Simulation summary

When Pb2Sn4S3Se3 (P2/m) is calculated with r²SCAN, the enthalpy of formation is -0.5 eV per atom.
When Y at the La position (Y_La) (site 2 of 3) in La₂O₃ (R3̄) (sublattice concentration 1/12) is calculated with TPSS, the calculated max. energy gap near EF is 3.943 eV and the calculated highest occupied to lowest unoccupied eigenvalue gap is 3.943 eV. Experiment gives undoped La2O3 (P-3m1) a band gap of 5.4 eV.
We ran HSE06 on Al at the Zn position (Al_Zn) in CdZn₂O₃ (I4̄m2) (sublattice concentration 1/10) and found that its calculated max. energy gap near EF is 1.579 eV and its calculated highest occupied to lowest unoccupied eigenvalue gap is 0.000 eV.
We ran HSE12s on 24R-SiC (R3m) and found that its calculated max. energy gap near EF is 2.641 eV and its calculated highest occupied to lowest unoccupied eigenvalue gap is 2.641 eV. In the lab, SiC (R3m) shows a band gap of 2.73 eV (24R, indirect, exciton energy gap, free-exciton binding energy not added, low temperature, optical absorption and luminescence).
When a neutral Sr monovacancy (V_Sr) (site 2 of 2) in Sr₃TiAl₂O₉ (P3̄m1) (45-atom supercell, elemental reference states) is calculated with optB88-vdW (remark: doubtful: it includes the strain energy of another functional's geometry), the formation energy E_f is 9.6 eV.
When the (110) surface of Co4CuGa5 (P4/mmm) (6.0 Å film) is calculated with HSE06 (remark: doubtful: it includes the strain energy of another functional's geometry), the surface energy is 0.7 J/m2.
When IrCuO₄ (I4₁md) is calculated with MACE-MPA-0 (machine-learned potential) (remark: without LO-TO splitting), the highest Γ-point phonon frequency is 649 cm-1.
When Co₃Ni₂Ag₃ (Cmmm) is calculated with r²SCAN, the V/N is 13 Å³/atom.
We ran HSE06 on CuNiSbS₃(010) (P2₁2₁2₁) (thickness t = 11.1 Å) and found that its surface energy is 0.6 J/m2.
When In₂AlNAs₂ (P3m1) is calculated with PBEsol, the Debye temperature (elastic) is 281.4 K.
When In₂MnZr₂Se₆ (C2/m) is calculated with r²SCAN, the a-axis length is 6.684 Å, the lattice parameter b is 11.59 Å, the unit cell dimension c is 7.970 Å, the mass density is 5.266 g/cc, the avg. NN distance rNN is 2.787 Å and the conventional unit cell angle β is 106.1 degrees.
When Mn at the In position (Mn_In) in wolframite InNbO₄ (sublattice concentration 1/4) is calculated with HISS, the calculated highest occupied to lowest unoccupied eigenvalue gap is 3.258 eV, the total spin moment per cell is 4 Bohr magnetons and the maximum spin magnetic moment on a single atom is 3.560 Bohr magnetons.